First-principles data

| formula | symmetry | system | method | remark | result |
|---|---|---|---|---|---|
| Cs2ZnF4 | I4/mmm | - | HSE06 hybrid DFT | - | bulk modulus 29 GPa |
| half-Heusler TiPtGe | F-43m | -1.6% biaxial strain in the (001) plane | r2SCAN meta-GGA | - | min. optical phonon freq. at Γ (imag. as negative) 194.7 cm⁻¹ |
| La<sub>2</sub>Ge<sub>2</sub>Te | No. 166 | - | HSE06 hybrid DFT | - | bulk modulus 62 GPa |
| ZnLaMg<sub>4</sub> | No. 123 | - | r2SCAN+rVV10 | - | calculated band gap 0.0 eV |
| Ir<sub>2</sub>Ti<sub>2</sub>Ca | No. 139 | at 7.5 GPa | DFT (PBEsol) | - | min. optical phonon freq. at Γ (imag. as negative) 112.7 cm⁻¹ |
| AgLi<sub>4</sub>Br<sub>5</sub> | No. 160 | - | B3PW91 | - | calculated band gap 4.2 eV |
| ZnMg<sub>2</sub>Te<sub>3</sub> | No. 164 | - | SCAN+rVV10 | - | electronic density of states near the Fermi level (within about 0.2 eV) 0.158 states/eV per atom |
| Cu<sub>3</sub>YCa<sub>2</sub> | No. 123 | on the lattice of Ca2YZn3 | DFT (PBEsol) | - | electronic density of states near the Fermi level (within about 0.2 eV) 0.760 states/eV per atom; polarization-averaged intraband plasma energy 4.691 eV; in-plane Drude plasma frequency 5.067 eV; ρ<sub>0λ</sub> averaged over transport directions 11.35 10⁻¹⁶ Ω m²; basal-plane ρλ 10.36 10⁻¹⁶ Ω m²; (ρλ)_c 14.05 10⁻¹⁶ Ω m² |
| PS | C2/c | at 2 GPa | PET-MAD-S 1.6+D3(BJ) (machine-learned potential) | without LO-TO splitting | highest Γ-point phonon frequency 463 cm⁻¹ |
| CoVGe | No. 216 | - | DFT (PBEsol) | doubtful | harmonic mean of the directional hole effective masses 1.423 mₑ |
| InAl2SbAs2 | Immm | - | DFT-LDA | - | electronic density of states near the Fermi level (within about 0.2 eV) 0.473 states/eV per atom |
| Pt<sub>3</sub>Te<sub>5</sub>Se | No. 146 | - | HSE06+D3(BJ) | - | calculated band gap 0.0 eV |
| InScN<sub>2</sub> | No. 115 | +0.75% uniaxial strain along [001] | DFT (PBEsol) | - | calculated band gap 1.2 eV |
| In<sub>4</sub>GaP<sub>4</sub>Bi | No. 44 | - | optB88-vdW | - | electronic density of states near the Fermi level (within about 0.2 eV) 0.098 states/eV per atom |
| FeAgNaBr<sub>4</sub> | No. 10 | - | WC | - | net magnetic moment μ 0.6 μB/atom |
| BaSi4O9 | C2 | - | HSE06 hybrid DFT | - | calculated band gap 6.2 eV |